Simulation summary

Li$_2$O$_{11}$Ta$_4$ [R$\bar{3}$c, rhombohedral] | DFT (r2SCAN) | volumetric mass density 7.43 g/cm^3 | energy relative to competing phases 31 meV per atom | cohesion energy 6.88 eV per atom
D019 Ti3In [P63/mmc] | DFT (r2SCAN) | calculated bandgap energy 0.0 eV
CaHg$_8$ [I4/mmm, tetragonal] | DFT (r2SCAN) | volumetric mass density 12.02 g/cm^3 | energy relative to competing phases -4 meV per atom | cohesion energy 0.84 eV per atom | D(E$_F$) 0.34 per eV per atom
Co$_8$HfMnTi$_2$ [R3m, rhombohedral] | DFT (r2SCAN) | volume 13 Å³/atom
Na3Nd5Se8 [R-3m] | DFT (r2SCAN) | ΔE$_f$ -2.0 eV per atom
NaBr [P63/mmc] | derived from diffusion Monte Carlo on cohesion (with LDA's fixed nodes) and from the RPA on formation and cohesion (on r2SCAN's orbitals) | RPA underestimation of the cohesive energy 0.16 eV per atom
zinc aluminate spinel [Fd$\bar{3}$m, cubic] | AFQMC on cohesion (against r2SCAN) | ΔE$_{coh}$ (AFQMC − DFT) 0.01 eV per atom
Ag$_3$Ni$_3$O$_8$Te [C2/m, monoclinic] | DFT (r2SCAN) (remark: the magnetic order is undecided) | magnetization M 0.0 μB per atom
TiVW$_2$ [Fm$\bar{3}$m, cubic], (331) face | DFT (r2SCAN) | electron work function 4.3 eV
Ag$_3$NiSc$_4$ [P4/mmm, tetragonal] | DFT (r2SCAN) | ΔE$_f$ -0.3 eV per atom
AgF$_5$Li$_4$ [C2/m, monoclinic] | hybrid DFT (HSE06) | calculated minimum direct band gap 4.97 eV
Ti2MoTl [P4/mmm] | DFT-LDA | volume 17 Å³/atom
InS$_2$Sb [R$\bar{3}$m, rhombohedral] | r2SCAN+rVV10 | volumetric mass density 5.08 g/cm^3 | energy relative to competing phases 107 meV per atom | cohesion energy 3.35 eV per atom | D(E$_F$) 0.15 per eV per atom
Cd$_7$HgTe$_8$ [F$\bar{4}$3m, cubic] | GW (G₀W₀@r2SCAN) | calculated bandgap energy 1.4 eV
PtSnTe [P2$_1$3, cubic] | DFT (r2SCAN) | volumetric mass density 10.46 g/cm^3 | energy relative to competing phases 14 meV per atom | cohesion energy 4.29 eV per atom
Fe$_3$GeMn$_2$ [P2/c, monoclinic] | DFT (r2SCAN) | volumetric mass density 7.98 g/cm^3 | energy relative to competing phases 160 meV per atom | cohesion energy 3.99 eV per atom | D(E$_F$) 0.51 per eV per atom
UNbC2 [R-3m] | DFT (r2SCAN) | volumetric mass density 11.30 g/cm^3 | energy relative to competing phases -72 meV per atom | cohesion energy 7.33 eV per atom | D(E$_F$) 0.73 per eV per atom
CrW$_7$ [Im$\bar{3}$m, cubic], bands: pbesol | PBEsol+Gutzwiller | mass enhancement in the Gutzwiller approximation 1.04 | γ per f.u. (Gutzwiller) 10.4 mJ/(mol K²) | single-component local moment m$_{rms}$ of the most magnetic site within the Gutzwiller approximation (GA) 1.80 μ_B
Cr$_2$V$_3$ [I4/mmm, tetragonal], (107) face | DFT (r2SCAN) | electron work function 4.2 eV
Cu(IO3)2 [P21/m] | r2SCAN+rVV10 | shear modulus G 26 GPa | Young's modulus 64 GPa
B$_2$Pt$_5$ [C2/c, monoclinic] | DFT (r2SCAN) | volumetric mass density 17.63 g/cm^3 | energy relative to competing phases 38 meV per atom | cohesion energy 6.05 eV per atom | D(E$_F$) 0.37 per eV per atom
Gd$_3$O$_6$Y [Ia$\bar{3}$, cubic] | hybrid DFT (HSE06) | calculated bandgap energy 5.3 eV
CuMnZr$_4$ [I422, tetragonal], (100) face | DFT (r2SCAN) | γ$_{surf}$ 1.8 J/m2
Al$_6$LaNi [P4/mmm, tetragonal] | r2SCAN+DMFT at 600 K with a fixed double counting, paramagnetic | calculated paramagnetic-phase band gap from dynamical mean-field theory 0.0 eV | DMFT quasiparticle mass enhancement m*/m$_b$ 1.01 | max. long-lived local moment m$_z$ (DMFT, PM phase) 0.00 μ_B